First-principles data

tetragonal PbSeSnTe in P4/mmm, no. 123 | DFT-r2SCAN | calculated electronic band gap 0.00 eV
orthorhombic LiNa5S6 in Amm2, no. 38, +2.4% isotropic strain within the (010) plane | HSE06@PBE | calculated electronic band gap 1.66 eV
zircon-type ZrSiO4, -1.5% isotropic strain within the (100) plane | PW91 | calculated electronic band gap 4.70 eV; vs experiment: unstrained ZrSiO4 (body-centred tetragonal, I41/amd): band gap = 6.5 eV (approximate experimental value)
trigonal ordered AlTe0.5Se0.25S0.25 in P3m1, no. 156 | HSE06@PBE | calculated electronic band gap 1.57 eV
zinc-blende GaAs in F-43m, +1.5% biaxial strain in the (001) plane | PBEsol0 | calculated electronic band gap 1.47 eV; vs experiment: unstrained GaAs (zincblende, F-43m): band gap = 1.42 eV (298 K)
hexagonal ordered InGa0.5Al0.5O3 in P-6m2, no. 187, uniaxially strained by +0.8% along [0001] | PBE+D3 | calculated electronic band gap 1.86 eV
hexagonal ordered TiTe0.25Se0.75 in P-6m2, no. 187 | DFT-r2SCAN | calculated electronic band gap 0.00 eV
rhombohedral CHf4N4Ti in R3m, no. 160, uniaxially strained by -0.75% along [11-20] | DFT-PBE | calculated electronic band gap 0.00 eV